Calculations on half-Heusler ThNiSn (110) with an orthorhombic Ag₂GeS₃ (100) overlayer with r2SCAN+rVV10 yield a work per unit area to separate the interface into two free surfaces of 1.98 J/m², a shortest nearest-neighbor distance across the interface of 2.24 angstrom and an interface dipole potential of 1.83 eV.
Calculations on tetragonal CuInSe₂ (103) with a tetragonal MgAs₄ (101) overlayer with r2SCAN+rVV10 yield a work per unit area to separate the interface into two free surfaces of 0.729 J/m², a shortest nearest-neighbor distance across the interface of 2.40 angstrom and an interface dipole potential of -0.620 eV.